DFT results

Y2GaSnGe [P21/m], Li substituting for Ga, 1 in 6 by DFT-PBEsol → substitutional energy 0.85 eV
TaMo3Ge7Si [Pm], Mn substituting for Mo (next to 9 Ge), 1 in 6 by PET-OMat-S (machine-learned potential) → substitutional energy 0.50 eV
monoclinic AsTe2 [C2/m, monoclinic], Br replacing Te (3-fold site), on 1 of 24 sublattice sites by DFT-PBEsol → substitutional energy -0.58 eV
ZrSnS3Se [P1], W substituting for Sn (5-fold site), 1 in 4 by r²SCAN-L (remark: doubtful: it includes the strain energy of another functional's geometry) → substitutional energy -0.09 eV